Computed values

We ran r²SCAN+rVV10 and r²SCAN on silver copper aluminum telluride (AgCuAl2Te4) (#82) (remark: signs depend on the cell's orientation) and found that its piezoelectric strain coefficient d14 is -1.5 pC/N, its piezoelectric strain coefficient d15 is 0.4 pC/N, its piezoelectric strain coefficient d31 is 0.2 pC/N and its piezoelectric strain coefficient d36 is 0.5 pC/N. We ran r2SCAN meta-GGA on LiMoO2(PO4) (#14) and found that its Li root mean square displacement (1D RMSD) at 0 K is 0.101 angstrom, its Mo root mean square displacement (1D RMSD) at 0 K is 0.035 angstrom, its P root mean square displacement (1D RMSD) at 0 K is 0.039 angstrom and its O root mean square displacement (1D RMSD) at 0 K is 0.059 angstrom. When C10H10LiNO3 (#5) is calculated with r²SCAN+rVV10 and r²SCAN, the frequency of the most intense IR-active phonon is 1636 1/cm, the integrated intensity of the strongest infrared absorption band is 479 km/mol, the sum of IR intensities is 6386 km/mol and the wavenumber of the highest-lying longitudinal polar phonon is 3192 1/cm. When mobile electrons in β-hafnium nitride bromide (#166) is calculated with HSE06 + spin-orbit coupling, the 300 K Seebeck coefficient when doped to 1e+18 carriers per cubic centimeter is -589 uV/K, the 300 K Seebeck coefficient when doped to 1e+19 carriers per cubic centimeter is -390 uV/K, the 300 K Seebeck coefficient when doped to 1e+20 carriers per cubic centimeter is -193 uV/K and the 300 K Seebeck coefficient when doped to 1e+21 carriers per cubic centimeter is -35 uV/K. When SrCaLaSbO6 (#7) is calculated with r2SCAN meta-GGA (remark: signs depend on the cell's orientation), the linear electro-optic coefficient r23 is -2.42 pm/V, the linear electro-optic coefficient r42 is -2.13 pm/V, the linear electro-optic coefficient r13 is 2.06 pm/V, the linear electro-optic coefficient r51 is 1.93 pm/V, the linear electro-optic coefficient r11 is 1.70 pm/V and the linear electro-optic coefficient r31 is -1.25 pm/V. When scheelite-type rubidium perrhenate is calculated with r2SCAN meta-GGA, the vibrational Helmholtz free energy at 50 K is 63 meV/atom, the vibrational Helmholtz free energy at 100 K is 59 meV/atom, the vibrational Helmholtz free energy at 200 K is 40 meV/atom, the vibrational Helmholtz free energy at 298 K is 13 meV/atom, the vibrational Helmholtz free energy at 600 K is -105 meV/atom and the vibrational Helmholtz free energy at 1000 K is -315 meV/atom. We ran r2SCAN meta-GGA on HgBeS2 (Pna21) (at 600 K) and found that its cubic anharmonic force as a percentage of the harmonic force at classical thermal displacements is 29, its percent 4-phonon contribution to τ⁻¹ of heat-carrying phonons is 26 and its Wigner coherence term as a percentage of total κ_L is 28. When calcium metaniobate (#60) is calculated with r2SCAN meta-GGA, the mean linear CTE at 300 K is 8.5 ppm/K, the average linear CTE (300–1000 K) is 9.7 ppm/K, the direction-averaged linear thermal expansivity at 300 K from a full quasi-harmonic calculation is 8.8 ppm/K, the Grüneisen parameter γ at 300 K is 1.00, the (∂P/∂T)_V at 300 K is 2.5 MPa/K and the zero-point volume expansion is 0.68 % of volume.